Q: What does PBEsol ΔSCF on r2SCAN+rVV10 geometries give for a Cl atom (bonded to Nb) of intact adsorbed NbCl5 on bare Rh(111) surface (surface coverage 1.01 nm⁻²) (remark: not checked against measurements; at best metastable, as a reacted form is lower; a charge-transfer final state, so the main line may lie higher)?
A: The ΔEB(Cl 2p3/2) + Φ(adsorbate-free surface), relative to the average over 5 Cl bonded to Nb in gaseous NbCl5 is -2.98 eV.